DFT results

Formula	Space group	Functional	Result
InZnCuTi	#47	r2SCAN	main component V<sub>zz</sub> of the EFG tensor at Ti -0.75 ×10²¹ V/m²; titanium electric field gradient (EFG) asymmetry parameter 0.42; abs(C<sub>Q</sub>) for Ti 4.48 MHz; highest NQR transition frequency for Ti 0.944 MHz; main component V<sub>zz</sub> of the EFG tensor at Cu 1.92 ×10²¹ V/m²; copper electric field gradient (EFG) asymmetry parameter 0.36
Sr2EuCu2GaO7	Ima2	r2SCAN	shortest Ga–O bond length 1.83 angstrom; shortest Cu–O bond length 1.93 angstrom; shortest Eu–O bond length 2.42 angstrom; shortest Sr–O bond length 2.46 angstrom
Ga<sub>5</sub>RhLa	#123	r2SCAN	mean atoms-in-molecules (AIM) basin volume for La 20.8 Å³; mean atoms-in-molecules (AIM) basin volume for Rh 20.2 Å³; mean atoms-in-molecules (AIM) basin volume for Ga 19.0 Å³
SnHgK<sub>2</sub>S<sub>4</sub>	#5	r2SCAN+rVV10	per-atom electron population of the occupied Sn(5p) states 2.0; per-atom electron population of the occupied S(3p) states 4.9; sulfur 3p band centre (filled states only, valence band top at zero) -1.80 eV
La<sub>2</sub>C<sub>2</sub>Bi	#15	r2SCAN	per-atom electron population of the occupied La(5d) states 1.8; band center ε_5d − E<sub>F</sub> of occupied La states -2.68 eV; per-atom electron population of the occupied La(4f) states 0.2; band center ε_4f − E<sub>F</sub> of occupied La states -1.73 eV; per-atom electron population of the occupied C(2p) states 3.0; band center ε_2p − E<sub>F</sub> of occupied C states -4.56 eV
RhCuTe<sub>4</sub>	#10	r2SCAN+rVV10	Fermi-level DOS projected onto Cu 3d orbitals (per eV per Cu atom) 0.14; Fermi-level DOS projected onto Rh 4d orbitals (per eV per Rh atom) 0.29; Fermi-level DOS projected onto Te 5s orbitals (per eV per Te atom) 0.018; Fermi-level DOS projected onto Te 5p orbitals (per eV per Te atom) 0.35
PdAg<sub>2</sub>F<sub>4</sub>	#14	r2SCAN	VB1–VB2 splitting 0.26 eV
C<sub>18</sub>H<sub>30</sub>N<sub>4</sub>O<sub>8</sub>S<sub>2</sub>	#2	r2SCAN+rVV10	⟨q<sub>Bader</sub>⟩(C) 0.48 e; ⟨q<sub>Bader</sub>⟩(H) 0.14 e; ⟨q<sub>Bader</sub>⟩(O) -1.26 e; ⟨q<sub>Bader</sub>⟩(N) -1.33 e; ⟨q<sub>Bader</sub>⟩(S) 1.27 e
Zn<sub>2</sub>Pd<sub>3</sub>La	#191	r2SCAN	elastic shear modulus 51.3 GPa; Young's modulus 135 GPa; Poisson ratio 0.31; D<sub>calc</sub> 9.07 g/cm^3; modulus of hydrostatic compression 121 GPa; universal elastic anisotropy index 0.09
RaIr2O6	P-31m	r2SCAN	V/N 15.7 A^3/atom
Hg<sub>2</sub>SeO<sub>2</sub>F<sub>2</sub>	#13	r2SCAN+rVV10	per-atom electron population of the occupied Hg(5d) states 9.9; mercury 5d band centre (filled states only, valence band top at zero) -4.71 eV; per-atom electron population of the occupied Se(4p) states 2.0; selenium 4p band centre (filled states only, valence band top at zero) -4.90 eV; per-atom electron population of the occupied O(2p) states 4.9; oxygen 2p band centre (filled states only, valence band top at zero) -2.54 eV
BaMnS<sub>2</sub>O<sub>8</sub>	#12	r2SCAN+U	mean atoms-in-molecules (AIM) basin volume for Ba 25.2 Å³; mean atoms-in-molecules (AIM) basin volume for Mn 10.0 Å³; mean atoms-in-molecules (AIM) basin volume for S 3.5 Å³; mean atoms-in-molecules (AIM) basin volume for O 16.1 Å³
Sn<sub>2</sub>Zn<sub>3</sub>Ni<sub>2</sub>	#194	r2SCAN	per-atom electron population of the occupied Ni(3d) states 9.0; band center ε_3d − E<sub>F</sub> of occupied Ni states -2.03 eV; per-atom electron population of the occupied Zn(3d) states 10; band center ε_3d − E<sub>F</sub> of occupied Zn states -7.68 eV; per-atom electron population of the occupied Sn(5s) states 1.6; band center ε_5s − E<sub>F</sub> of occupied Sn states -7.70 eV
Pd<sub>2</sub>RuMg<sub>8</sub>	#71	r2SCAN	shortest Mg–Pd bond length 2.73 angstrom; shortest Mg–Ru bond length 2.78 angstrom; NN Mg–Mg separation 2.82 angstrom
Cd<sub>5</sub>MgP<sub>2</sub>Cl<sub>6</sub>	#164	r2SCAN+rVV10	m<sub>h</sub>* (ab plane) 13 m_e
MoTa<sub>2</sub>Se<sub>4</sub>S<sub>2</sub>	#156	r2SCAN+rVV10	net magnetic moment μ 0.18 μB/atom
YScAl	P-62m	r2SCAN	ΔE<sub>f</sub> -0.34 eV atom⁻¹
MgRh14Cu	P4/mmm	r2SCAN	main component V<sub>zz</sub> of the EFG tensor at Mg 0.07 ×10²¹ V/m²; magnesium electric field gradient (EFG) asymmetry parameter 0.00; abs(C<sub>Q</sub>) for Mg 0.348 MHz; highest NQR transition frequency for Mg 0.104 MHz; main component V<sub>zz</sub> of the EFG tensor at Cu 0.60 ×10²¹ V/m²; copper electric field gradient (EFG) asymmetry parameter 0.00
NiVTi<sub>2</sub>	#123	r2SCAN	free-carrier plasma frequency 2.84 eV; r.m.s. Fermi speed 2.26 ×10⁵ m/s; ρ·λ 16.1 ×10⁻¹⁶ Ω m²; smallest principal plasma frequency 2.63 eV; highest plasma frequency ω<sub>p</sub> in any direction 2.95 eV; resistivity–mean free path product along the best axis 14.8 ×10⁻¹⁶ Ω m²
Al<sub>4</sub>Mo<sub>2</sub>Zr	#139	r2SCAN	ε′(633 nm) 0.11; Im(ε) at 633 nm 17
westerveldite (FeAs)	-	r2SCAN	main component V<sub>zz</sub> of the EFG tensor at Fe -2.28 ×10²¹ V/m²; iron electric field gradient (EFG) asymmetry parameter 0.85; main component V<sub>zz</sub> of the EFG tensor at As -6.81 ×10²¹ V/m²; arsenic electric field gradient (EFG) asymmetry parameter 0.24; abs(C<sub>Q</sub>) for As 51.2 MHz; highest NQR transition frequency for As 25.9 MHz
Al<sub>2</sub>ZnHf<sub>2</sub>	#12	r2SCAN	Fermi-level DOS projected onto Hf 5d orbitals (per eV per Hf atom) 0.97; Fermi-level DOS projected onto Zn 3d orbitals (per eV per Zn atom) 0.023; Fermi-level DOS projected onto Al 3p orbitals (per eV per Al atom) 0.19
CH<sub>3</sub>N<sub>2</sub>ORb	#61	r2SCAN+rVV10	main component V<sub>zz</sub> of the EFG tensor at Rb -3.44 ×10²¹ V/m²; rubidium electric field gradient (EFG) asymmetry parameter 1; abs(C<sub>Q</sub>) for Rb 11.1 MHz; highest NQR transition frequency for Rb 6.40 MHz; main component V<sub>zz</sub> of the EFG tensor at C 2.83 ×10²¹ V/m²; carbon electric field gradient (EFG) asymmetry parameter 0.75
CoCr2Se4	Fd-3m	r2SCAN	shortest Co–Se bond length 2.41 angstrom; shortest Cr–Se bond length 2.53 angstrom